{"compound": "amorphous In-Ga-Zn-O (In:Ga:Zn = 4:1:1)", "system": "In atom (neighbours O at 2.09, 2.10, 2.20 and 2.25 Å; H at 1.75 Å; nearest metal In at 3.18 Å; 1.75 Å from the defect) at an O vacancy holding one H (charge -1; as H on metal; the missing O was bonded to 4 In; nearest metals In at 1.6 Å, In at 2.0 Å, In at 2.3 Å, In at 2.7 Å and In at 3.8 Å)", "method": "r2SCAN ΔSCF", "remark": "not checked against measurements; a learned potential made the glass; it may ionize in a larger cell; metals trap two of the electrons, and in HSE06 such forms are almost never as stable as charge +1; without the cell's charged background, about 0.2 eV higher per unit of positive charge", "ΔBE(In 3d) relative to the In mean in the defect-free film [eV]": -0.02}
{"compound": "amorphous In-Zn oxide (In:Zn = 2:1)", "system": "In atom (neighbours O at 2.03, 2.08, 2.14 and 2.51 Å; H at 1.78 Å; nearest metal Zn at 2.94 Å; 1.78 Å from the defect) at an O vacancy holding one H (charge +1; as H on metal; the missing O was bonded to 3 In; nearest metals In at 2.0 Å, In at 2.3 Å, In at 3.4 Å, In at 3.6 Å and In at 3.8 Å)", "method": "HSE06 ΔSCF on r2SCAN geometries", "remark": "not checked against measurements; a learned potential made the glass; without the cell's charged background, about 0.2 eV higher per unit of positive charge", "ΔBE(In 3d) relative to the In mean in the defect-free film [eV]": 0.34}